## MgZrZn (P4/nmm)
DFT (r2SCAN) results
C44: 64.13 GPa

## LaRbS2 (R-3m, no. 166)
PET-OMAD-S (machine-learned potential) results
C44: 20.52 GPa
Voigt-Reuss-Hill Poisson ratio ν_VRH: 0.267
longitudinal wave velocity of the polycrystalline aggregate: 3.752 km s⁻¹
transverse wave speed cT in a polycrystalline solid: 2.114 km s⁻¹
θD^el: 226.1 K

## PdFe5Cr (R3m, no. 160)
SevenNet-l3i5 (machine-learned potential) results
C44: 51.25 GPa
Voigt-Reuss-Hill Poisson ratio ν_VRH: 0.386
longitudinal wave velocity of the polycrystalline aggregate: 5.644 km s⁻¹
transverse wave speed cT in a polycrystalline solid: 2.431 km s⁻¹
θD^el: 357.1 K

## Zr3Ge2SiN8 (R3m, no. 160)
SevenNet-0 (machine-learned potential) results
C44: 80.22 GPa
Voigt-Reuss-Hill Poisson ratio ν_VRH: 0.347
longitudinal wave velocity of the polycrystalline aggregate: 7.319 km s⁻¹
transverse wave speed cT in a polycrystalline solid: 3.543 km s⁻¹
θD^el: 521.2 K

## Cd2BeMgTe4 (P3m1, no. 156)
PET-MAD-S 1.6 (machine-learned potential) results
C44: 11.83 GPa
Voigt-Reuss-Hill Poisson ratio ν_VRH: 0.336
longitudinal wave velocity of the polycrystalline aggregate: 3.442 km s⁻¹
transverse wave speed cT in a polycrystalline solid: 1.710 km s⁻¹
θD^el: 180.7 K

## Cd6HgS7 (R3m, no. 160)
PET-OMat-S (machine-learned potential) results
C44: 15.49 GPa
Voigt-Reuss-Hill Poisson ratio ν_VRH: 0.349
longitudinal wave velocity of the polycrystalline aggregate: 3.924 km s⁻¹
transverse wave speed cT in a polycrystalline solid: 1.890 km s⁻¹
θD^el: 212.8 K

## PbHgCu2S4 (I-42m, no. 121)
PET-MAD-S 1.6 (machine-learned potential) results
C44: 28.74 GPa
Voigt-Reuss-Hill Poisson ratio ν_VRH: 0.356
longitudinal wave velocity of the polycrystalline aggregate: 3.863 km s⁻¹
transverse wave speed cT in a polycrystalline solid: 1.828 km s⁻¹
θD^el: 217.9 K

## Pt4Co3Fe3 (P3m1, no. 156)
MACE-MPA-0 (machine-learned potential) results
C44: 29.50 GPa
Voigt-Reuss-Hill Poisson ratio ν_VRH: 0.371
longitudinal wave velocity of the polycrystalline aggregate: 4.463 km s⁻¹
transverse wave speed cT in a polycrystalline solid: 2.021 km s⁻¹
θD^el: 284.9 K